First-principles data

[r2SCAN+rVV10 on rescaled r2SCAN geometries] dititanium nitride (Ti₂N) (P4₂/mnm), I interstitial, most stable site, I next to 8 Ti and 3 N, host Ti/N displaced off the lattice sites, I taken from HI with release of H2 (remark: not checked against measurements; the lowest interstitial has a host atom off its site, which may take a high barrier to reach; in the undisturbed crystal it would dissolve less, bind to vacancies more strongly and perhaps move faster; the small cell strains the interstitial, raising its energy): solution energy without ZPE correction = 6.65 eV, energy of dissolution (r2SCAN ZPVE included) = 6.68 eV
[PBEsol on r2SCAN geometries] iridium monosilicide (IrSi) (Pnma), Mo replacing Ir, rich limits set by the pure elements or spontaneous vacancies, ignoring other compounds (remark: not checked against measurements): Mo impurity formation energy in the Ir-rich limit, referenced to bulk Mo = 1.37 eV, Mo impurity formation energy in the Si-rich limit, referenced to bulk Mo = -0.08 eV
[RPBE on r2SCAN geometries] HfC (Fm-3m), Mo on Hf's site (remark: not checked against measurements): defect formation energy of dissolved Mo, chemical potentials fixed by bulk Mo and bulk Hf = 2.07 eV
[r2SCAN] zirconium(IV) carbide (ZrC) (Fm3̄m), Hf replacing Zr (remark: not checked against measurements): defect formation energy of dissolved Hf, chemical potentials fixed by bulk Hf and bulk Zr = -0.13 eV
[r2SCAN] cobalt disilicide (CoSi₂) (Fm3̄m), Ir replacing Co, rich limits set by the pure elements or spontaneous vacancies, ignoring other compounds (remark: not checked against measurements): Ir impurity formation energy in the Co-rich limit, referenced to bulk Ir = -0.16 eV, Ir impurity formation energy in the Si-rich limit, referenced to bulk Ir = -1.39 eV
[PBEsol on r2SCAN geometries] Mo atom added to borophosphosilicate glass (3 B : 2 P : 14 Si), charge 0, mean over cells' lowest sites (remark: not checked against measurements; the glass is a bond-switching model): formation energy in the Mo-rich limit (bulk Mo reference) = 2.98 eV, insertion energy relative to an isolated Mo atom = -4.14 eV
[r2SCAN+rVV10 on rescaled r2SCAN geometries] dinickel silicide (Ni₂Si) (Pnma), He interstitial, most stable site, He next to 2 Ni, host Ni displaced off the lattice sites, He taken from He gas (remark: not checked against measurements): solution energy without ZPE correction = 4.83 eV, energy of dissolution (r2SCAN ZPVE included) = 4.95 eV
[RPBE on r2SCAN geometries] niobium trialuminide (NbAl₃) (I4/mmm), Ag replacing Nb, rich limits set by the pure elements or spontaneous vacancies, ignoring other compounds (remark: not checked against measurements): Ag impurity formation energy in the Nb-rich limit, referenced to bulk Ag = 2.38 eV, Ag impurity formation energy in the Al-rich limit, referenced to bulk Ag = 0.71 eV
[r2SCAN] Ni2Al3 (P-3m1), In on Al's site, the lowest of the inequivalent sites (remark: not checked against measurements): defect formation energy of dissolved In, chemical potentials fixed by bulk In and bulk Al = 0.99 eV
[RPBE on r2SCAN geometries] rhodium monosilicide (RhSi) (Pnma), Mo interstitial (remark: not checked against measurements; it pushes an atom of Rh off its site): Mo defect formation energy (reference: elemental bulk Mo) = 3.91 eV
[DD-PBE0 on r2SCAN geometries] interstitial Ag in amorphous GeSe₂, charge -1, Fermi level at mid-gap, mean over cells' lowest sites (remark: not checked against measurements; a learned potential made the glass; the guest binds to a flaw of the glass in some cells): insertion energy relative to an isolated Ag atom = -2.51 eV
[r2SCAN+rVV10 on rescaled r2SCAN geometries] Ru2Al3 (I4/mmm), interstitial C, most stable site, C next to 2 Al and 4 Ru, C taken from diamond (remark: not checked against measurements): solution energy without ZPE correction = 1.76 eV
[PBEsol on r2SCAN geometries] hafnium metal (Hf) (P6₃/mmc), substitutional Mo dopant (remark: not checked against measurements): Mo defect formation energy (reference: elemental bulk Mo) = 1.06 eV
[r2SCAN+rVV10 on r2SCAN geometries] an extra Pt atom in fluorosilicate glass (SiOF) with 7% F, charge +1, Fermi level at mid-gap, mean over cells' lowest sites (remark: not checked against measurements; the glass is a bond-switching model): formation energy in the Pt-rich limit (bulk Pt reference) = 4.63 eV, insertion energy relative to an isolated Pt atom = -1.48 eV
[PBEsol on r2SCAN geometries] niobium(III) nitride (NbN) (P6̄m2), Y replacing Nb (remark: not checked against measurements): defect formation energy of dissolved Y, chemical potentials fixed by bulk Y and bulk Nb = 1.20 eV
[PBEsol on r2SCAN geometries] OsAl (Pm-3m), Pd on Al's site (remark: not checked against measurements): defect formation energy of dissolved Pd, chemical potentials fixed by bulk Pd and bulk Al = 1.96 eV
[r2SCAN] an extra K atom in amorphous Ni60Nb40, relaxed from the largest voids, mean over sites (remark: not checked against measurements; a learned potential made the glass): formation energy in the K-rich limit (bulk K reference) = 5.05 eV, solution energy at the transition state of the lowest-barrier hop (bulk K reference) = 6.66 eV
[RPBE on rescaled r2SCAN geometries] W2C (P-31m), interstitial O, most stable site, O next to 4 W and 3 C, O taken from H2O with release of H2 (remark: not checked against measurements): solution energy without ZPE correction = 2.55 eV, energy of dissolution (r2SCAN ZPVE included) = 2.36 eV
[PBEsol on r2SCAN geometries] columbium carbide (NbC) (Fm3̄m), Na replacing Nb (remark: not checked against measurements; the ideal crystal is unstable in this method): defect formation energy of dissolved Na, chemical potentials fixed by bulk Na and bulk Nb = 4.07 eV
[HSE06 on r2SCAN geometries] interstitial Sr in amorphous Ta₂O₅, charge +2, Fermi level at mid-gap, mean over cells' lowest sites (remark: not checked against measurements; a learned potential made the glass): insertion energy relative to an isolated Sr atom = -7.71 eV
[PBEsol on rescaled r2SCAN geometries] ditantalum carbide (Ta₂C) (P3̄m1), F interstitial, most stable site, F next to 4 Ta, F taken from F2 gas (remark: not checked against measurements): solution energy without ZPE correction = -0.85 eV, energy of dissolution (r2SCAN ZPVE included) = -0.78 eV
[optB86b-vdW on r2SCAN geometries] gold dialuminide (AuAl₂) (Fm3̄m), In replacing Au, rich limits set by the pure elements or spontaneous vacancies, ignoring other compounds (remark: not checked against measurements): In impurity formation energy in the Au-rich limit, referenced to bulk In = 2.29 eV, In impurity formation energy in the Al-rich limit, referenced to bulk In = 0.97 eV
[HSE06 on r2SCAN geometries] an extra Ir atom in amorphous SiOₓ with x = 1.75, charge +1, Fermi level at mid-gap, mean over cells' lowest sites (remark: not checked against measurements; the glass is a bond-switching model): insertion energy relative to an isolated Ir atom = -3.38 eV
[PBEsol on r2SCAN geometries] ZrB2 (P6/mmm), interstitial Mn (remark: not checked against measurements; may not be converged with the cell's size; it pushes an atom of B off its site): Mn defect formation energy (reference: elemental bulk Mn) = 8.13 eV